formula  space group  case  method  result
Ca2LaRuO6  Pc  -  r2SCAN  E_form -2.72 eV per atom
LiMgInF6  P321  -  r2SCAN  theoretical band gap 6.19 eV
MnN  P4/mmm  -  r2SCAN  ρ_calc 6.10 g/cm3; decomposition energy ΔEd (compound minus competing phases) 22 meV per atom; cohesion energy 4.57 eV per atom; electronic density of states at the Fermi level N(EF) 0.29 per eV per atom
Y3Ir3Al  Cmcm  -  r2SCAN  cell volume per atom 20.6 Å³ per atom
Zr4Co2N  Fd-3m  -  r2SCAN  E_form -0.72 eV per atom
AcNb4C4  I4/m  -  r2SCAN  theoretical band gap 0.00 eV
NaTi6O12  C2/m  no spin  r2SCAN  E_form -3.22 eV per atom
Li5PbGa3F18  P321  -  r²SCAN+rVV10  modulus of elasticity in shear 16 GPa; elastic modulus 43 GPa
K6MgTa2(PO4)6  R-3  -  r²SCAN+rVV10  net magnetic moment μ 0.00 Bohr magnetons per atom
orthorhombic platinum silicide  -  -  r2SCAN  bulk elastic modulus 188 GPa
Y3O3TeI  P4/nmm  -  HSE06  theoretical minimum direct band gap 2.95 eV
Ag2ZnSiO4  Pc  -  the study of doping limits (r²SCAN, against HSE06's band edges)  p-type doping limit relative to the valence band maximum 0.76 eV; n-type dopability limit below the conduction-band minimum (CBM) 0.13 eV